| Compound | Symmetry | Case | Method | Remark | Result |
|---|---|---|---|---|---|
| Mn on W's site beside a vacancy of S in free-standing monolayer 2H-WS2 | - | - | HSE06 hybrid DFT | may be a broken-symmetry spin state; such sites, shapes and spins missed their lab check | net spin moment (charge +1) 2 μB; net spin moment (charge 0) 1 μB; net spin moment (charge -1) 2 μB |
| alpha-quartz SiO2 | P3_221 | selenium atom occupying an oxygen lattice site (Se_O), charge +1, spin 1/2, about C1 symmetry, nucleus: O with 2 Si at 1.62 Å, 3.12 Å from the atom with the most spin | PBEsol on HSE06 geometries | - | isotropic ¹⁷O hyperfine coupling a -12.2 MHz; axial ¹⁷O hyperfine coupling b (A∥ = a + 2b) -5.20 MHz; quadrupole coupling eQVzz/h of ¹⁷O -5.01 MHz; net spin on the atom (in its Voronoi cell) 0.038 electrons |
| gallium zinc oxide (amorphous, 1 Ga per 1 Zn) | - | Ga atom (neighbours O at 1.82, 1.86 and 1.88 Å; H at 1.57 Å; nearest metal Zn at 3.04 Å; 1.57 Å from the defect) at interstitial H (charge -1; as H on metal; nearest metals Ga at 1.6 Å, Ga at 2.2 Å, Ga at 3.0 Å, Zn at 3.1 Å and Zn at 3.3 Å) | HSE06 ΔSCF on r2SCAN geometries | not checked against measurements; a learned potential made the glass; usually not the lowest form at this charge; without the cell's charged background, about 0.2 eV higher per unit of positive charge | core-level Ga 2p binding-energy shift (relative to its element's mean in the defect-free film) -0.23 eV |
| non-crystalline InGaZnO4 | - | reaction Zn-O + HF → Zn-F + H-O of one molecule with one Zn-O bond, at one 1.99 Å bond picked for a low product, with the attacked Zn bonded to 4 O, and the leaving O to 1 Ga, 1 Zn and 1 In at angles of 100° and 116° to the bond | PBE0-D3(BJ) on r2SCAN+rVV10 geometries | a learned potential made the glass | calculated gap of the cell at Γ (before the molecule comes) 3.42 eV |
| cation-codoped polar orthorhombic HfO2 containing Al (6.25% of cation sites) and V (6.25% of cation sites) | - | zero external stress, one Hf28Al2V2O64 SQS supercell, one domain, index 1 for the long axis and 3 for the polar axis, pointing along P relative to fluorite | r2SCAN meta-GGA | not checked against measurements; uncertain, as one strain is very soft | piezoelectric constant d33 -6.3 pm/V; piezoelectric constant d31 -20.3 pm/V; piezoelectric constant d32 1.6 pm/V; piezoelectric constant d15 -30.2 pm/V; piezoelectric constant d24 9.6 pm/V |
| Al7InN8 | Cm | nickel atom occupying an aluminum lattice site (Ni_Al), ordered alloy, Wyckoff position 2a, coordinated by 4 N at an average distance of 1.91 Å, chemical potentials referenced to the elemental phases | r2SCAN with HSE06 band edges | not checked against measurements | formation energy with Fermi level in mid gap 4.88 eV; most stable charge with Fermi level in mid gap 0.00 e |
| asymmetric 43.1° grain boundary (3 -15 5)/(13 -9 3) (Σ37) in CsCl-type NiAl | - | - | r2SCAN + Landauer transport | this method missed its lab check on pure metals' clean boundaries | specific resistance 0.945 fΩ m²; mean electron reflection probability (incident from the (3 -15 5) grain) 48.4 %; mean electron reflection probability (incident from the (13 -9 3) grain) 50.0 %; Landauer conductance per area 0.5208 ×10¹⁵ S/m² |
| bare monoclinic HfO2(001) | - | ordered monolayer of the carboxylic acid C11H5F17O2 (R-COOH → RCOO* + H*, R = 1H,1H,2H,2H-perfluorodecyl, H* on a surface anion) | BEEF-vdW on rev-vdW-DF2 geometries | not checked against measurements; a small difference, which magnifies errors; at one density or more, includes a rearrangement of the surface | reaction energy per added molecule (on going from 1.90 to 2.53 per nm², negative if favourable) -2.3 eV; reaction energy per added molecule (on going from 2.53 to 3.79 per nm², negative if favourable) -2.0 eV |